amorphous HfO2 surface with an OH density of 6.7 nm⁻², methoxo(methyl)bis(methylcyclopentadienyl)hafnium adsorbed on a full inhibitor layer of butylphosphonic acid (bound by BuPO3H2 + OH* → PC4H10O3* + H2O; 3.3 per nm²), less one molecule per cell,, 1.19 nm² cell by transition-state theory on r²SCAN+rVV10 (remark: not checked against measurements; one patch of a glass that a learned potential made; with estimated vibrations) -> Ea(molecular desorption, 250 °C) in the Arrhenius rate law 1.15 eV, log10(A_des / s⁻¹) for molecular desorption at 250 °C 18.8, common logarithm of k_des in s⁻¹ for the molecularly adsorbed species leaving intact at 150 °C 5.0, common logarithm of k_des in s⁻¹ for the molecularly adsorbed species leaving intact at 250 °C 7.7, common logarithm of k_des in s⁻¹ for the molecularly adsorbed species leaving intact at 350 °C 9.4
half-Heusler BiNiMg by RPBE + Boltzmann transport with electron-phonon scattering (remark: the same calculation in r2SCAN missed its lab check) -> resistivity due to electron-phonon scattering at 295 K 11.4 μΩ·cm, electron mean free path λ at 295 K, from the ρλ product and the phonon-limited resistivity 10.9 nm
the reactant complex of the gas-phase reaction Hf(N(CH3)2)3Cp + SiH3OH → Hf(N(CH3)2)2(OSiH3)Cp + HN(CH3)2, singlet; second reactant: a molecular model of a lone silanol, in its smallest model; surface modeled: silica by ωB97M-V//ωB97X-D3(BJ) (remark: not checked against measurements) -> 298 K enthalpy referenced to the isolated reactants -59.4 kJ mol⁻¹
encounter complex for gas-phase conversion of AlF3 and Al(CH3)2Cl into AlClF2 and Al(CH3)2F by ligand exchange, singlet by PW6B95-D3(BJ)//ωB97X-D3(BJ) (remark: not checked against measurements) -> 298 K enthalpy referenced to the isolated reactants -149.5 kJ mol⁻¹
gas-phase ion-pair formation e⁻ + SnH(NMe2) → SnH⁺ + NMe2⁻ + e⁻ by CCSD(T)//ωB97X-D3(BJ) (remark: not checked against measurements) -> 0 K thermochemical threshold energy 9.58 eV
bare Ru(0001), surface Ru atom (bonded to 9 Ru, and to C of the adsorbate; level with the adsorbate-free surface's top heavy atom; one of 3 alike) beside the adsorbed product of the step Pt(MeCp)Me3 → C9H15Pt* + H* (Pt(MeCp)Me3 dissociates at a C-H bond of the ring's methyl), coverage 0.99 per nm² by PBEsol ΔSCF on r²SCAN+rVV10 geometries (remark: its lab check passed, but had no case like this; the product may have lower forms) -> Ru 3d5/2 core-level binding energy relative to EF (calibrated against one experimental peak) 279.75 eV, XPS chemical shift of Ru 3d5/2 from the substrate component -0.24 eV
gas-phase dissociative ionization e⁻ + GaPhCl2 → GaCl2 + Ph⁺ + 2 e⁻ by B2GP-PLYP-D3(BJ)//ωB97X-D3(BJ) (remark: not checked against measurements) -> 0 K thermochemical threshold energy 11.94 eV
zinc-blende GaP (F-43m), V on Ga's site, neutral, 2 unpaired electrons by r²SCAN -> distance of the vanadium atom from its nominal lattice position 0.01 Å
low-density amorphous InGaZnO4 (4.75 g/cm³), O atom (bonded to 3 In; 3.42 Å from the defect) at an O vacancy holding two H (charge +2; as one H on metal and a hydroxyl; the missing O was bonded to 2 In and 1 Zn; nearest metals In at 2.0 Å, Zn at 2.5 Å, Zn at 2.8 Å, Zn at 3.7 Å and Ga at 4.0 Å) by r²SCAN (remark: not checked against measurements; a learned potential made the glass; includes a lasting rearrangement of the glass; without the cell's charged background, about 0.2 eV higher per unit of positive charge; with the core hole its sign may differ) -> initial-state O 1s core-level binding energy shift relative to the O average in the defect-free film -0.09 eV, O 1s binding energy shift without final-state effects, relative to the same atom in the absence of the defect -0.32 eV
α-cristobalite SiO2(101) with 4.9 Q³ silanols/nm², adsorbed product of the step O-Hf(OiPr)3* + H2O → O-Hf(OH)(OiPr)2* + iPrOH (earlier: Hf(OiPr)4 monomer binds at O-H and loses OiPr as iPrOH), coverage 0.61 per nm² by r²SCAN on r²SCAN+rVV10 geometries (remark: the product may have lower forms) -> adsorption-induced vacuum level shift ΔE_vac (relative to the surface without adsorbate) -0.61 eV
bromellite (BeO), substitutional chromium on the beryllium site, charge -1, 5 unpaired electrons, no free-carrier scattering, 1e20 defects/cm³, averaged over directions by HSE06 (partly with r²SCAN force constants) + T-matrix and Boltzmann transport (remark: the same calculation in r2SCAN missed its lab check on dopants that give free carriers; the defect's scattering is probably a little low; leaves out scattering by the defect's spin or reorientation) -> lattice thermal conductivity κL at 200 K 205 W/(m K), lattice thermal conductivity κL at 400 K 131 W/(m K), lattice thermal conductivity κL at 600 K 96.1 W/(m K)
nitrogen-doped t-HfO2 (P42/nmc), anion-site dopant fraction 3.12%, compensating oxygen-vacancy fraction 1.56% of O sites, clamped to the polar phase's (111) plane at 0% biaxial strain, in its own lowest orientation, Hf32O61N2 cell by HSE06 on r²SCAN+rVV10 geometries (remark: not checked against measurements; the tetragonal cell is distorted, and is tetragonal only on average) -> calculated electronic band gap (counting any defect levels) 5.5 eV
the gas-phase reaction SiH3(NEtMe) → SiH3 + NEtMe by r²SCAN-D4//PBE0-D3(BJ) (remark: not checked against measurements) -> bond-breaking enthalpy at 298 K 335.3 kJ mol⁻¹
NH2 on the (111) surface of rhodium precovered with 4.0 carbon atoms per nm², 1.01 nm² cell by rev-vdW-DF2 -> q_Bader(ads) -0.19 e, ΔWF on adsorption -0.49 eV, highest harmonic vibrational frequency of the adsorbate 3424 cm⁻¹
sinoite (Si2N2O), substitutional antimony on the silicon site, charge 0, spin 1/2, about C1 symmetry, nucleus: Si with 1 O at 1.60 Å and 3 N at 1.69 to 1.75 Å, 3.07 Å from the atom with the most spin by HSE06 (remark: the isotropic part lacks core polarization) -> ²⁹Si isotropic hf coupling (Axx + Ayy + Azz)/3 6.99 MHz, ²⁹Si anisotropic hyperfine parameter b (with A∥ = a + 2b) -1.36 MHz
otherwise H-terminated Si(001)-(2×1), reaction GeCl4(g) → GeCl3* + Cl* (dissociative adsorption) at the two atoms of one dimer (bare Ge and bare Ge), 2.36 nm² cell by HSE06-D3(BJ)//r²SCAN+rVV10 (remark: r2SCAN+rVV10 missed its lab check on barriers) -> Ea from the adsorbed state 0.20 eV, ΔE‡ measured from the infinitely separated reactants -0.38 eV, barrier for the reverse reaction 2.42 eV, max(Ej − Ei) over all states i and later states j of the reaction path 0.20 eV